Calculations on tetragonal YSi2(103) on top of hexagonal MoTe2(0001) with r2SCAN+rVV10 yield a shortest interatomic distance across the interface of 3.01 Å and an interfacial dipole shift of 0.07 eV. With r2SCAN+rVV10, we obtain for the Ta3N5(110) (pseudobrookite structure)/Ir(111) interface a vertical distance across the interface of 1.76 Å. Calculations on a BeSe(100)/P2O5(100) heterostructure with r2SCAN+rVV10 with HSE06 band edges yield a valence band lineup (BeSe measured from P2O5) of 6.29 eV and a conduction band lineup (BeSe measured from P2O5) of 2.02 eV. Calculations on the BaF2(110) (fluorite structure)/Pt(111) interface with r2SCAN+rVV10 with HSE06 band edges yield a φBn of 5.13 eV. With r2SCAN+rVV10, we obtain for Pbcn W2C(101) on P42/nmc HfO2(101) (remark: this method failed a lab check: work of separation) an interface separation energy of 1.98 J m⁻². With r2SCAN+rVV10, we obtain for TiCoSb(100) on top of PtAs2(100) an interface separation energy of 2.57 J m⁻², a shortest interatomic distance across the interface of 2.50 Å and an interfacial dipole shift of -1.29 eV. With r2SCAN+rVV10 with HSE06 band edges, we obtain for a BaZrO3(100)/hexagonal CdS(10-10) heterostructure a valence band lineup (BaZrO3 measured from CdS) of -0.92 eV and a conduction band lineup (BaZrO3 measured from CdS) of 1.57 eV. Calculations on the LiF(001) (rock salt structure)/Rh(111) interface with r2SCAN+rVV10 with HSE06 band edges yield a φBn of 6.86 eV.